Calculated properties

[HSE06-D3(BJ)//r2SCAN+rVV10] bare bixbyite Y2O3(111), reaction Y* + SiCl4(g) → [1 Si in Y's place, with 1 Cl adsorbed]* + YCl3(g) at a top Y atom (originally bonded to 5 O), 1.94 nm² cell (remark: not checked against measurements): reaction energy for the conversion step = -1.82 eV